First-principles data

crystal & system & functional & remark & Al 2p CEBE (zero at E$_{F}$, scale calibrated to one measured line) [eV] \\
\hline
a-HfO$_{2}$ between two TiN(001) contacts (5.2 extra O/nm²) & added Al atom (bonded to 3 O at 1.74 to 1.90 Å, 1 N at 2.25 Å and 1 Ti at 3.22 Å; 0.7 Å outside the electrode's outer plane) at Al on N's site (0.7 Å outside the electrode's outer plane) in a stack & PBEsol ΔSCF on r2SCAN geometries & atoms' shifts narrowly missed their lab check; one small model of the interface; the stack has a lower, rebuilt form; includes a wider rearrangement of the stack; atoms move off their sites; the oxide's binding energies are probably too high & 73.93 \\